Simulation summary

According to MACE-MPA-0 (machine-learned potential), Mn substituting for Ni in Ti4NiC2 [Cmcm] (1 in 6) has a substitution energy E_sub of 0.64 eV.